Calculated properties

Pt2Ni3Al5 (space group P2/m), (110) surface, 10.9 Å film by mBEEF => calculated VBM–CBM gap 0.00 eV
KAgCdS<sub>2</sub> (space group P2/c), neutral Cd self-interstitial, 30 atoms per supercell, pure elements as reference by HSE06 (remark: doubtful: it includes the strain energy of another functional's geometry) => formation energy E<sub>f</sub> 1.84 eV
rhombohedral KNbO3 (space group R3m) by PBEsol => Hill shear modulus 47.18 GPa, modulus of elasticity (Hill average) 126.6 GPa, ν<sub>H</sub> 0.342, longitudinal acoustic velocity (polycrystalline average) 6.487 km s⁻¹, polycrystalline transverse sound velocity 3.182 km s⁻¹, elastic Debye temperature θ<sub>D</sub> 454.5 K
LaLuTa<sub>2</sub>N<sub>4</sub>O<sub>2</sub> (space group Fmm2) by PBEsol => strong-absorption onset (α = 10 μm⁻¹) 1.660 eV, spectral reflectance at 589 nm 35.65 %, refractive index at a wavelength of 589 nm 3.720, extinction coefficient k at 589 nm 0.918, refractive index at a wavelength of 193 nm 2.244, extinction coefficient k at 193 nm 1.397
(100) Mg<sub>4</sub>PdAl surface (space group I422), film thickness 10.1 Å by LDA (remark: doubtful: it includes the strain energy of another functional's geometry) => E<sub>surf</sub> 1.01 J/m^2
double perovskite Sr<sub>2</sub>AlTaO<sub>6</sub> by evGW0@r2SCAN => calculated largest gap near E<sub>F</sub> 5.840 eV, calculated electronic gap between occupied and empty levels 5.840 eV
(100) ordered Cd<sub>0.5</sub>Hg<sub>0.5</sub>S<sub>0.5</sub>Se<sub>0.5</sub> surface (space group Pmn2<sub>1</sub>), film thickness 10.6 Å by HSE06 => calculated minimum vertical band gap 1.838 eV
Y6GaAs2Se3 (space group C2/m), neutral Ga-on-Se antisite (site 1 of 2), 36-atom cell, from the pure elements by PBEsol (remark: doubtful: it relaxed to a cell whose proportions differ from the given one's by over 8%) => formation energy E<sub>f</sub> 3.01 eV
(110) Al<sub>2</sub>SbBi surface (space group I-42d), film thickness 8.8 Å by HSE06 => calculated minimum vertical band gap 1.628 eV
ordered Cd<sub>0.125</sub>Zn<sub>0.875</sub>S (space group Pm) by HSE06 => calculated largest gap near E<sub>F</sub> 3.058 eV, calculated electronic gap between occupied and empty levels 3.058 eV
CuGa<sub>2</sub>AsSe<sub>2</sub> (space group Cmc2<sub>1</sub>) by r2SCAN+D3(BJ)-ATM => calculated VBM–CBM gap 0.43 eV
stannite Cu<sub>2</sub>CdGeSe<sub>4</sub>, Rh incorporated on the Cd sublattice, site fraction 1/5 by AM05 (remark: doubtful: it includes the strain energy of another functional's geometry) => substitution energy 1.70 eV